Simulation summary

| Compound | Symmetry | System | Theory | Remark | Highest-frequency Γ mode without LO–TO splitting [cm-1] |
|---|---|---|---|---|---|
| hexagonal BaIn$_{2}$ | P6/mmm, hexagonal | - | DFT-LDA | without LO-TO splitting | 169 |
| hexagonal SrAuSb | P$\bar{6}$m2, hexagonal | uniaxially strained by -0.8% along [11$\bar{2}$0] | GGA-PBEsol | without LO-TO splitting | 161 |
| orthorhombic Nb$_{2}$Pd$_{3}$ | Immm, orthorhombic | - | GGA-PBEsol | without LO-TO splitting | 213 |
| TaCu2Al | Fm-3m | - | HSE | without LO-TO splitting | 269 |
| orthorhombic HfVTi$_{2}$N$_{4}$ | Cmmm, orthorhombic | - | GGA-PBEsol | without LO-TO splitting | 626 |
| FeCoS2 | P-4m2 | on the lattice of MnCoS2 | DFT-LDA | without LO-TO splitting | 428 |
| MoPt2-type VPt$_{2}$ | Immm, orthorhombic | (010) in-plane biaxial strain of -2.25%, no out-of-plane cell relaxation | SG4 | without LO-TO splitting | 262 |
| orthorhombic BaSrO$_{4}$ | Cmmm, orthorhombic | (100) plane strained biaxially by +0.5% | DFT-LDA | without LO-TO splitting | 952 |
| tetragonal TiNbZn$_{6}$ | P4/mmm, tetragonal | - | PET-OMat-S (machine-learned potential) | without LO-TO splitting | 252 |
| half-Heusler ScPdSb | - | - | GGA-PBEsol | without LO-TO splitting | 218 |
| SrCa3S4 | P4/mmm | -1.5% uniaxial strain along [110] | HSE | without LO-TO splitting | 288 |
| rhombohedral Au$_{3}$SbSeTe$_{3}$ | R3m, rhombohedral | - | MACE-MPA-0 (machine-learned potential) | without LO-TO splitting | 155 |
| ZnTlF6 | P-1 | on the lattice of HgTlF6 | rVV10 | without LO-TO splitting | 445 |
| Sn3SSeTe | P3m1 | - | GGA-PBEsol | without LO-TO splitting | 190 |
| Heusler TiCo$_{2}$Al | - | uniaxial strain ∥ [110]: +2%, transverse dimensions constant | r²SCAN | without LO-TO splitting | 346 |
| monoclinic ScTaO$_{4}$ | C2/m, monoclinic | - | MACE-MPA-0 (machine-learned potential) | without LO-TO splitting | 827 |
| orthorhombic CaLaNi$_{2}$Si$_{4}$ | Amm2, orthorhombic | pressurized to 2 GPa | r²SCAN | without LO-TO splitting | 401 |
| tetragonal GaAl$_{4}$P$_{5}$ | I$\bar{4}$m2, tetragonal | - | GGA-PBEsol | without LO-TO splitting | 474 |
| AlSe | R-3m | - | vdW-DF2 | without LO-TO splitting | 441 |
| tetragonal Hf$_{3}$TiPd$_{2}$ | P4mm, tetragonal | - | GGA-PBEsol | without LO-TO splitting | 259 |
| ZnCdCu4O6 | Pmm2 | - | GGA-PBEsol | without LO-TO splitting | 553 |
| PdAuAgIn | I-4m2 | -3.6% biaxial strain in the (100) plane | GGA-PBEsol | without LO-TO splitting | 186 |
| orthorhombic KNO$_{2}$ | Imm2, orthorhombic | - | GGA-PBEsol | without LO-TO splitting | 1330 |
| Ba2HfZrP4 | P2/m | - | GGA-PBEsol | without LO-TO splitting | 314 |
| rhombohedral BaCaAuGa | R3m, rhombohedral | - | GGA-PBEsol | without LO-TO splitting | 178 |
| cubic Mg$_{6}$ZnAl | Pm$\bar{3}$, cubic | - | GGA-PBEsol | without LO-TO splitting | 383 |
| monoclinic K$_{2}$AcLaSe$_{4}$ | P2/m, monoclinic | keeping the K$_{2}$AcLaS$_{4}$ lattice | GGA-PBEsol | without LO-TO splitting | 180 |
| PrMn2GeSi | I4mm | - | SevenNet-0 (machine-learned potential) | without LO-TO splitting | 333 |
| Na3Ba2CaP2Sb | Amm2 | - | r2SCAN+D4 | without LO-TO splitting | 224 |
| cubic TiNi$_{4}$Au | F$\bar{4}$3m, cubic | - | GGA-PBEsol | without LO-TO splitting | 418 |
| tetragonal Ni$_{2}$AgIn | P4/mmm, tetragonal | - | HSE12s | without LO-TO splitting | 217 |
| GeS2 | I-42d | +3% biaxial strain in the (001) plane, other dimensions held | HISS | without LO-TO splitting | 421 |